Au12In3Sb (space group No. 42) | hybrid DFT (HSE06) (remark: doubtful: it includes the strain energy of another functional's geometry) | energy of mixing from Au3In and Au3Sb in the Pmmn structure: -7.377 meV/atom